Simulation summary

compound  space group  system  theory  remark  result
Pca2₁ Hf0.5Zr0.5O2 with 12.5% Ga on cation sites, compensated by vacancies on 3.12% of O sites  -  epitaxially strained to the (001) plane of the polar phase at -2% biaxial strain, in its own lowest-energy orientation, single Hf14Zr14Ga4O62 SQS  r2SCAN+rVV10  -  effective number of nearest neighbors of Ga 5.1; mean Ga bond length 1.962 Å; effective number of nearest neighbors of Hf 6.3; mean Hf bond length 2.114 Å; effective number of nearest neighbors of Zr 6.4; mean Zr bond length 2.131 Å
α-Al2O3  -  complex formed by H in an interstitial position and a Ca dopant on an Al site (H_i–Ca_Al), charge +1, spin 1/2, about C1 symmetry, nucleus: Al with 6 O at 1.85 to 1.98 Å, 1.87 Å from the atom with the most spin  r2SCAN on HSE06 geometries  the isotropic part lacks core polarization  ²⁷Al Fermi contact coupling A_iso -12.2 MHz; ²⁷Al dipolar hyperfine coupling b (A∥ = a_iso + 2b) 0.68 MHz
decomposition of chemisorbed OH into hydrogen and oxygen adatoms on Ru(10-15) pre-covered with 8.9 oxygen atoms per nm²  -  surface cell area 1.35 nm²  rev-vdW-DF2  not checked against measurements; the layer rearranges into a higher form than its reference, and a lower one may exist; the search may have missed a lower arrangement of the layer  reaction energy for separately adsorbed reactants and products 0.63 eV
otherwise H-passivated (110) surface of Si  -  band of the symmetric Sn-Cl stretch of Cl bonded to Sn (mixed with the motion of the slab's own bonds; 2 modes per cell) at the reacting site after the step SnCl4(g) → SnCl3* + Cl* (at two bonded surface atoms (bare Si and bare Si)), cell area 1.3 nm²  GGA-PBEsol  the product may have lower forms  average length of the stretching bonds 2.346 Å
gaseous TaBr2  -  name: tantalum dibromide  binary-encounter-Bethe (BEB) theory on G0W0 levels//ωB97X-D3(BJ)  not checked against measurements; a ground state's spin is unsure  total ionisation cross section σ_ion for 50 eV electrons 14.3 Å²; total ionisation cross section σ_ion for 70 eV electrons 14.3 Å²; total ionisation cross section σ_ion for 100 eV electrons 13.3 Å²; total ionisation cross section σ_ion for 200 eV electrons 9.91 Å²; total ionisation cross section σ_ion for 500 eV electrons 5.56 Å²; total ionisation cross section σ_ion for 1000 eV electrons 3.31 Å²
Si–O bond-breaking reaction of the OH⁻ anion with the tin silicate cluster Si(OH)3-OSn(OH)3 in water  -  associative pathway, 3 additional explicit waters, etchant concentration 1 mol/L  PBE0-D3(BJ)/SMD//B3LYP-D4  this method missed its lab check; the metal has fewer neighbors than in many solids, so may react far more easily than its film; the metal may hold too few waters; forms with a further bridge, which can be much lower, were left out  free energy of activation ΔG_act (25 °C, max. rise from reactants or any prior minimum) 74.4 kJ mol⁻¹; log10 of the reaction rate per bond in 1/s from the Eyring equation at 25 °C with 1 M etchant -0.2
an Al vacancy near the interface of Al2O3 on Al0.25Ga0.75N(0001)  -  6.0 Å into the Al0.25Ga0.75N from interface 1, the Ga face, (0001), of Al0.25Ga0.75N against Al2O3, at a site bonded to 4 N  HSE  one site in one model; a metastable level; a broken-symmetry spin state; this method missed its lab check  ε_vert(+1→0) − E_VBM(Al0.25Ga0.75N) 1.30 eV; ionic relaxation energy in charge state 0 after a vertical transition from charge state +1 0.40 eV; ε_vert(0→+1) − E_VBM(Al0.25Ga0.75N) 0.52 eV; ionic relaxation energy in charge state +1 after a vertical transition from charge state 0 0.39 eV; ΔQ (+1/0) 1.5 amu^½ Å
gaseous Sc(OEt)3  -  name: triethoxoscandium  ωB97M-V//ωB97X-D3(BJ)  not checked against measurements  ionization energy without geometry relaxation 9.32 eV; IE_ad 8.69 eV; EA (vertical) 0.01 eV; EA (adiabatic) 0.18 eV; vertical electron detachment energy of the anion 0.55 eV
reaction Ir(EtCp)(chd)* → Ir(cyclo[CH2CHCHCHCHCH])(EtCp)* + H* on Ir(211)  -  chd: 1,3-cyclohexadiene  harmonic transition-state theory on RPBE//rev-vdW-DF2  an adsorbate's ring lies on the surface, and has nearly left its metal; DFT didn't follow the whole path  log10 of the rate constant of the forward reaction in s⁻¹ at 200 °C 11.5; log10 of the rate constant of the forward reaction in s⁻¹ at 300 °C 11.7; log10 of the rate constant of the forward reaction in s⁻¹ at 400 °C 11.8; log10 of the reverse rate constant in s⁻¹ at 300 °C, per site at unit coverages 0.3
reaction AlH3(N(CH3)3)* → AlH3* + N(CH3)3* on Al-terminated γ-TiAl(110) precovered with 3.7 N(CH3)2 per nm²  -  surface cell area 1.37 nm²  optB88-vdW//rev-vdW-DF2  the same calculation in rev-vdW-DF2 missed its lab check on clean surfaces' barriers; the barrier may be far too high, as the path may not begin at the reactant's lowest pose; the layer rearranges into a higher form than its reference, and a lower one may exist; the barrier may be far too high, as the top wasn't joined to the reactant; no saddle, as the path falls straight to the products  E_max(proposed path) − E(gas-phase reactant) -0.81 eV
oxygen vacancy (V_O) close to the interface of gallium-terminated GaAs(001) with HfO2  -  2.3 Å into the amorphous HfO2 from interface 2, the lower cation-terminated (001) face of GaAs against HfO2, at a site bonded to 3 Hf  r²SCAN  one site in one model; shallow levels aren't counted; the defect moves or rebonds away from this site; a lower structure may be missing  sole stable charge state within the GaAs band gap 2 e
β-Si3N4(0001) with 6.0 OH and 6.0 NH per nm²  -  etch step (*N)2(*NH)SiF + HF(g) + HF(g) → (*N)(*NH)SiF2 + *NH + HF(g) (HF breaking the Si-N back bond (to *N), with a second HF as the proton's relay), 1.50 nm² cell  transition-state theory on HSE06-D3(BJ)//r2SCAN+rVV10 with a CCSD(T) cluster correction  r2SCAN+rVV10 missed its lab check on barriers; the surface is metastable, as it has a lower form  log10 of the rate constant in s⁻¹ for passage from the adsorbed state through the TS at 25 °C -11.7; log10 of the rate constant in s⁻¹ for passage from the adsorbed state through the TS at 250 °C -1.7; log10 of the rate constant in s⁻¹ for passage from the adsorbed state through the TS at 600 °C 3.6
ordered Mg0.75Cd0.25Te  P-43m  Bi dopant on a Mg site (Bi_Mg), ordered alloy  HSE  -  max. stable charge state q 1 e; lowest value of q among the stable charge states -1 e
Si2H6 on the fluorinated (111) surface of bixbyite In2O3 carrying 3.4 bridging F atoms per nm²  -  coverage 0.56 per nm², reacted: split into 2 × SiH3 (on O), 1 Si-Si bond opened  r2SCAN+rVV10  not checked against measurements; electrons probably enter the slab's conduction band, so it's sensitive to the cell and method; other products may be lower  ΔE_ads, reactive, from the gas phase (exothermic < 0) -2.45 eV
monolayer MoS2, with one top S in 16 missing  -  etch step XeF2(g) → F (held as an anion, near the surface but with no covalent bond to it) + F (on 3 Mo) + Xe (near the surface, with no covalent bond to it) (XeF2 breaking its Xe-F bond), 1.40 nm² cell  r2SCAN+rVV10  not checked against measurements  E_rxn (product minus isolated reactants) -2.22 eV
bare Mo(110)  -  band of the antisymmetric Mo-N stretch of N bonded to two C and two Mo (mixed with the skeletal bend at N bonded to two C and two Mo; one mode per cell) at the reacting site before the step NMe2* + H* → HNMe2 (earlier: HNMe2 dissociates at a bond to H), 1.1 nm² cell  rev-vdW-DF2  -  average length of the stretching bonds 2.200 Å